Within r²SCAN, the (210) IrSiV surface [Pnma] (Si-terminated, with V beneath) is found to have a moment within spheres of topmost atoms (V) of 2.01 μB.
Within r²SCAN+rVV10, a random substitutional alloy of CuAl$_{0.875}$Ga$_{0.125}$Te$_2$ [I$\bar{4}$2d] is found to have a mean nearest neighbour distances (Al–Te) of 2.63 Å and a mean nearest neighbour distances (Ga–Te) of 2.64 Å.
The (010) surface of Mg3CdO4 [Pmn21] (ending in MgCdO over O, from the bulk band edges) was studied in HSE06, where its ionization potential equals 6.7 eV.
AgPb4O4Cl [P4/n] was studied in HSE06, where its calculated layer band gap equals 3.81 eV.